Within AM05, a Sb atom occupying a Sn lattice site in Al1 La9 Sn2 (No. 123) (1 of 4 replaced) is found to have a density of states within about 0.4 eV of the Fermi level of 1.230 states/eV per atom.

Within HSE06, a neutral Al-site vacancy in Al2 B1 In1 N4 (No. 111) (64-atom supercell) is found to have a computed widest gap near the Fermi level of 1.322 eV, a computed gap between filled and empty levels of 0.392 eV, a net spin moment of the cell of 3 μB and a largest spin moment on one atom of 0.433 μB.

A neutral Au-site vacancy (site 6 of 7) in Au13 Cu3 (No. 38) (32-atom supercell) was studied in r2SCAN+SOC, where its density of states within about 0.4 eV of the Fermi level equals 0.283 states/eV per atom.

Within HSE06, In1 Ir1(100) (No. 12) (d<sub>slab</sub> = 6.5 Å) (remark: doubtful: the cells may differ in a second way, such as a distortion that only some of them made, so their differences needn't come from the stated change) is found to have a density of states within about 0.2 eV of the Fermi level of 0.347 states/eV per atom.

A neutral Al-site vacancy (next to 4 As) in Al4 As3 N1 (No. 5) (48-atom supercell) was studied in PBEsol, where its mean outward shift of the defect site's first shell of neighbours equals -0.499 Å and its largest shift of a host atom equals 0.596 Å.

Within PBEsol, a neutral Co-site vacancy in Al5 Co1 Nb1 (No. 123) (28 atoms per supercell, pure elements as reference) is found to have a defect formation energy of 2.0 eV.

Within PBEsol, a neutral Zn antisite on the Te site (site 5 of 6) in Cd4 Hg1 Te6 Zn1 (No. 8) (36 atoms per supercell, pure elements as reference) is found to have a defect formation energy of 2.6 eV.

C3 Co1 P3 Sr3 (No. 176) was studied in r2SCAN50, where its volume equals 23 Å³/atom.

Within PBEsol, Ba2 In3 Mg1 Pd4 (No. 21) is found to have a density of states within about 0.4 eV of the Fermi level of 0.532 states/eV per atom.

Bi substituting for Te in Cd2SeTe (I-42d) (1 in 8) was studied in HSE06 (remark: doubtful), where its computed widest gap near the Fermi level equals 0.596 eV and its net spin moment of the cell equals 1 μB.

Within vdW-DF-C09, a neutral In-site vacancy in In2 La1 Pd3 (No. 194) (36 atoms per supercell, pure elements as reference) (remark: doubtful: it includes the strain energy of another functional's geometry) is found to have a defect formation energy of 2.3 eV.

Within r²SCAN, As1 Nb1 Ni1(001) (No. 62) (d<sub>slab</sub> = 3.6 Å) is found to have a mean distance to the nearest neighbour of 2.404 Å, a distance between the film's outermost nuclei of 2.425 Å and a shortest distance between two atoms of 2.299 Å.

Within rVV10, a neutral Te antisite on the I site in Br1 Ga2 I1 Te2 (No. 8) (36 atoms per supercell, pure elements as reference) is found to have a defect formation energy of 1.8 eV.

A C atom occupying a N lattice site in N1 Ti1 Zr3 (No. 166) (1 of 7 replaced) was studied in r²SCAN, where its lattice constant a equals 6.372 Å, its lattice constant c equals 7.805 Å, its mean distance from the doped site to its 6 nearest neighbours equals 2.270 Å and its change in volume per atom equals 0.657 %.

Ge1 Pd5 Pt1 Si2(010) (No. 38) (d<sub>slab</sub> = 16.7 Å) was studied in v2-sregTM, where its density of states within about 0.2 eV of the Fermi level equals 0.221 states/eV per atom.

FePt6Cu (Fm-3m) was studied in r²SCAN (remark: not the ground state), where its lattice constant a equals 7.749 Å.

Within OFR2, Ba1 Co1 O6 Pb1 U1 (No. 216) (remark: doubtful: the cell and its end members may not have kept one structure) is found to have an energy of mixing from Ba2UCoO6 and Pb2UCoO6 in the Fm-3m structure of -2.462 meV/atom.

Within r²SCAN, a neutral Ti-site vacancy (site 1 of 2) in Mn1 Pt12 Ti3 (No. 123) (32-atom supercell) is found to have a density of states within about 0.4 eV of the Fermi level of 0.597 states/eV per atom, a spin polarisation near the Fermi level of 6.57 %, a net spin moment of the cell of 9.745 μB and a largest spin moment on one atom of 4.276 μB.

Within r²SCAN, the (10-10) surface of NbMoCo4 (P-3m1) (8.1 Å film) (remark: doubtful) is found to have a largest spin moment on one atom of 1.737 μB.

As4 Ga5 In3 N4 (No. 156) was studied in r2SCAN+D3(BJ)-ATM+SOC, where its computed gap between filled and empty levels equals 0.000 eV.

Within SevenNet-l3i5 (machine-learned potential), Co1 Ni4 Ru1 Ta2 (No. 65) is found to have a shear modulus (Hill average) of 64.48 GPa, a Young's modulus (Hill average) of 176.4 GPa, a highest zone-centre vibration of the computed cell of 268.7 cm⁻¹, an energy of mixing from Ta2RuCo5 and Ta2RuNi5 in the Cmmm structure of 2.170 meV/atom, a Poisson's ratio (Hill average) of 0.368 and a longitudinal speed of sound in a polycrystal of 5.026 km/s.

Ga substituting for Sn (site 2 of 2) in Ca9Sn3O2 (P-3m1) (1 in 6) was studied in PBEsol, where its substitution energy equals 1.5 eV.

Within r2SCAN+D3(BJ), N substituting for S (site 2 of 2) in Pt3S2Se2Te2 (P3m1) (1 in 8) is found to have a lattice constant a of 3.770 Å, a lattice constant c of 15.17 Å, a mean distance from the doped site to its 3 nearest neighbours of 2.274 Å and a change in volume per atom of -2.167 %.

A Ta atom occupying a Nb lattice site in fergusonite GdNbO<sub>4</sub> (1 of 4 replaced) was studied in PBEsol, where its lattice constant a equals 7.033 Å, its lattice constant b equals 11.02 Å, its lattice constant c equals 5.077 Å, its mean distance from the doped site to its 4 nearest neighbours equals 1.901 Å and its change in volume per atom equals -0.038 %.